Computed values

[optB86b-vdW] stack of α-In2Se3 (fourfold side up), α-In2Se3 (fourfold side down) and α-In2Se3 (fourfold side down) (bottom to top) in AcBbA CbBaC AbBcA stacking, stacking notation starts at the bottom, capitals mark anions (remark: not checked against measurements; rough, as the gap is nearly or fully closed; sensitive to the choice of valence shells): areal binding energy per interlayer interface = 19.70 meV/Å²
[DFT-LDA] bilayer of GaSe-type GaInSe2 (Se-In-Ga-Se from the bottom) on ZrSe2 sliding from AbC AccA to AbC BaaB stacking, stacking notation starts at the bottom, capitals mark anions, common in-plane lattice imposed on the layers (remark: not checked against measurements; the LDA lacks long-range dispersion): interlayer binding energy (in AbC AccA stacking) = 12.01 meV/Å²